First-principles data

Within optB88-vdW//rev-vdW-DF2, Al(CH3)2Cl adsorbed on the Al-terminated RuAl(100) surface pre-covered by 5.6 Cl nm⁻² (1.07 nm² cell) (remark: the same calculation in rev-vdW-DF2 missed its lab check on clean surfaces; the search may have missed a lower arrangement of the layer) is found to have an adsorption energy (negative if bound) of -1.73 eV and a change in adsorption energy from the clean surface (positive if weaker) of 0.06 eV.